Computed values

At the DFT (r2SCAN) level, tetragonal Sr<sub>2</sub>RuH<sub>5</sub> (space group P4/mmm) shows a weight fraction released as H<sub>2</sub> in the first step of 1.79 %.